Simulation summary

1. clean Cu(111), reaction [C4H9S]* + HfCl4 → Cl* + [C4H9S]HfCl3 at a full inhibitor layer of butanethiol (bound by BuSH → C4H9S* + ½ H2; 6.1 per nm²), less one molecule per cell,, at a gas pressure of 10 Pa, in a 1.48 nm² simulation cell: transition-state theory on rev-vdW-DF2//r2SCAN+rVV10 (remark: not checked against measurements; from a constrained structure, not a true saddle; the products lie above the transition state; the separated products may be too high; the top may be a constrained point on the way into the layer; with estimated vibrations) log10 of the net rate per site in s⁻¹, ignoring competing reactions (150 °C) -9.4, log10 of the net rate per site in s⁻¹, ignoring competing reactions (250 °C) -7.7, log10 of the net rate per site in s⁻¹, ignoring competing reactions (350 °C) -6.6